Task: estimate the TASK result for Ba2CoCuN2 [Pmmm].
Answer: density of states N(E) averaged over approximately EF ± 0.4 eV 0.437 states/eV per atom and largest on-site spin moment 1.642 Bohr magnetons

Q: What does SCAN give for tetragonal YBa2Cu3O6 (remark: doubtful)?
A: The density of states N(E) averaged over approximately EF ± 0.4 eV is 0.353 states/eV per atom.

Q: What does PBEsol give for CsAuHgSe2 [Cmme]?
A: The hole effective mass (harmonic mean over directions) is 0.519 m_0, the VRH shear modulus G is 6.43 GPa, the aggregate Young's modulus Y (VRH) is 17.28 GPa, the Hill-averaged Poisson ratio is 0.343 and the polycrystalline P-wave velocity is 1.899 km/s.

Task: estimate the HSE06 result for Ca2PtO4 [Cmmm] (at a pressure of 6 GPa).
Answer: me* 1.02 m_0

Q: What does vdW-DF2 give for Sr2PdLi [P4/mmm]?
A: The lowest optical-branch frequency at the BZ center (negative for an imaginary mode) is 57.13 cm⁻¹.

Q: What does r²SCAN+rVV10 give for MoTaS4 [P-6m2]?
A: The volume per atom is 18.8 Å3/atom.

Task: estimate the r2SCAN result for NiTiO3 [R32] ((0001)-plane biaxial strain: -1.5%) (remark: not the ground state).
Answer: calculated electronic band gap 1.40 eV

Task: estimate the PBEsol result for Y3P2Bi [P-3m1] (at 2 GPa).
Answer: volume per atom 23.8 Å3/atom

Task: estimate the evGW0@r²SCAN result for ordered Tl2Cd0.5Hg0.5SiTe4 [P-42m].
Answer: calculated electronic band gap 1.44 eV

Task: estimate the LDA result for ordered Cd0.8Zn0.2S [I-4m2] ((001)-plane biaxial strain: -0.8%).
Answer: volume per atom 22.7 Å3/atom

Task: estimate the r2SCAN result for Cd7Cu [Fmmm] (remark: doubtful: it relaxed to a cell whose proportions differ from the given one's by over 8%; without LO-TO splitting).
Answer: highest optical phonon frequency at Γ 161 cm⁻¹

Q: What does optB88-vdW give for BaBi2Sc2O7 [R32] (remark: doubtful: it includes the strain energy of another functional's geometry)?
A: The ΔHf is -2.52 eV per atom.

Task: estimate the SCAN+rVV10 result for NaAlSe2 [I-42d] (+1.6% uniaxial strain along [110], other dimensions held).
Answer: hole effective mass (harmonic mean over directions) 0.643 m_0

Q: What does PBEsol+DMFT give for Mo3VO8 [Pmm2]?
A: The calculated electronic band gap is 0.00 eV.

Task: estimate the AM05 result for NbRuN [P4/nmm].
Answer: density of states N(E) averaged over approximately EF ± 0.2 eV 0.707 states/eV per atom

Task: estimate the SevenNet-l3i5 (machine-learned potential) result for SrAgO2 [P4/mmm].
Answer: c44 18.66 GPa, Hill-averaged Poisson ratio 0.288, polycrystalline P-wave velocity 4.789 km/s, isotropic aggregate VS 2.613 km/s and θD from elastic constants 347.9 K